Simulation summary

formula  symmetry  case  functional  remark  result  observed
Nb4AsP3  C2  +2.25% biaxial strain in the (010) plane, other dimensions held  DFT-PBEsol  doubtful  N(E) within ~0.2 eV of E_F 0.130 states/eV per atom  -
tetragonal tantalum dioxyfluoride  P4/mmm  -  SevenNet-l3i5 (machine-learned potential)  -  volume per atom 15.5 Å³ per atom  -
monoclinic Co6HfZr2Si6  C2/m  +1.6% biaxial strain in the (001) plane, other dimensions held  CHGNet 0.3.0 (machine-learned potential)  -  strain energy 7.807 meV per atom; mean in-plane stress σ_∥ (positive = tensile) 5.584 GPa  -
trigonal MgZnSe2  P3m1  -  DFT-PBE  -  ΔH_f -0.97 eV atom⁻¹  -
cubic TiGe  Fm-3m  -  RPBE  -  theoretical band-gap energy 0.00 eV  -
cubic Fe3Sn  Fm-3m  -  DFT-PBEsol  -  lowest zone-centre optic mode frequency (negative when imaginary) 178.7 1/cm  -
CsBr  F-43m  -  DFT-PBEsol  -  ΔH_f -1.81 eV atom⁻¹  CsBr (CsCl type, Pm-3m): formation enthalpy -408.8 kJ/mol (298 K)
rhombohedral Al2NP  R3m  +1% uniaxial strain along [1-100]  DFT-r2SCAN  -  strain energy 0.764 meV per atom; uniaxial tensile stress (negative in compression) 1.727 GPa  -
cubic NaAgO  F-43m  -  DFT-PBEsol  without LO-TO splitting  highest phonon wavenumber at q = 0 (without LO–TO splitting) 244 1/cm  -
orthorhombic CSi2O6  C222  at 12 GPa  SevenNet-0 (machine-learned potential)  -  volume per atom 11.1 Å³ per atom  -
rhombohedral ScIn2GaO6  R3  -1% biaxial strain in the (0001) plane  DFT-PBE  -  strain along the (0001) plane normal 0.935 %  -
rhombohedral NaLiTaNbO6  R3  -  SevenNet-l3i5 (machine-learned potential)  -  ΔH_f -2.55 eV atom⁻¹  -
monoclinic In2YAlN4  Cm  -  DFT-HSE06  -  theoretical band-gap energy 1.67 eV  -
rhombohedral Cd2PI  R3m  +1.5% biaxial strain in the (0001) plane  PET-OMat-S+D3(BJ) (machine-learned potential)  -  lowest zone-centre optic mode frequency (negative when imaginary) 30.70 1/cm  -
B4P2AsSb  Pmm2  -  PBEsol0  -  theoretical smallest direct gap 2.137 eV  -
rhombohedral ScBiRu2O6  R3  -  MACE-MPA-0 (machine-learned potential)  -  bulk modulus 172 GPa  -